Simulation summary

Calculations on N on O's site in monoclinic ZrO2 (P21/c) (on the 4e site with 3 Zr + 1 O neighbours at a mean 2.21 Å, with the pure elements as reservoirs) with HSE06 (remark: not checked against measurements) yield a formation energy with Fermi level at valence band top (charge +3) of 0.16 eV.
With rev-vdW-DF2, we obtain for the CH₂CH₂OH adsorbate on Ir(111) precovered with acetylacetonate (acac) at an areal density of 3.1 nm⁻² (1.61 nm² cell, acac: acetylacetonate) (remark: this method missed its lab check on clean surfaces; the layer rearranges into a lower form than its reference; the layer has a lower arrangement that the search missed; the search may have missed a lower arrangement of the layer) a formation energy (against CH4(g), H2O(g) and H2(g)) of 1.94 eV.
Calculations on B on C's site next to B on Si's site in 3C-SiC (F-43m) (3C polytype, charge +1, spin 1/2, about Cs symmetry, nucleus: C with 4 Si at 1.88 to 1.90 Å, 3.09 Å from the atom with the most spin, mean of 2 alike) with DD-PBE0 on HSE06 geometries (remark: probably depends on the cell's size) yield an isotropic ¹³C hyperfine coupling a of 7.60 MHz, an axial ¹³C hyperfine coupling b (A∥ = a + 2b) of 7.67 MHz and a net spin on the atom (in its Voronoi cell) of 0.069 electrons.
With rev-vdW-DF2, we obtain for the elementary step SiH₂I₂* → SiHI₂* + H* on the Si-precovered (7.6 per nm²) Si-terminated IrSi(011) surface, axes b < a < c (A = 1.57 nm²) a Si-H distance in the transition state (breaking bond) of 1.58 Å, a magnitude of the transition state's imaginary frequency (rigid slab) of 130 cm-1, a net Bader charge on the adsorbate in the transition state of -0.17 e and a zero-point correction to the forward barrier of -0.06 eV.